DFT results

rhombohedral CdCl<sub>2</sub>(0001) grown on cubic CaO(100) was studied in r2SCAN+rVV10, where its work of separation equals 0.296 J/m^2, its shortest interfacial contact distance equals 3.05 Å and its interface dipole potential equals 0.00901 eV.